HSE06 (partly with r2SCAN force constants) + T-matrix gives iridium replacing carbon (Ir_C) in 3C-silicon carbide [F-43m] (in the q = +1 charge state) (remark: not checked against measurements; the defect's scattering is probably a little low; a charged defect's resonance can depend on the cell's size; from a small supercell, whose images affect the defect strongly) a lowest resonant phonon-scattering frequency (sharp or broad, from the scattering phase shifts) of 2.7 THz.